r2SCAN meta-GGA gives the Ta-W-Pd compound TaWPd₆ (Cmmm) a volumetric mass density of 13.91 g/cm³, an average nearest-neighbor distance ⟨dNN⟩ of 2.724 Å, a unit cell dimension a of 5.474 Å, a lattice constant b of 7.990 Å, a unit-cell parameter c of 5.475 Å and an average distance between Ta and its 12 nearest neighbours of 2.771 Å.

GAM predicts that C54 TiGe2 (Fddd) has an enthalpy of formation of -0.5 eV atom⁻¹.